- ZnTaHf [Ima2, #46]: MACE-MPA-0 (machine-learned potential) lowest zone-center optical phonon frequency (negative if imaginary) 37.68 cm^-1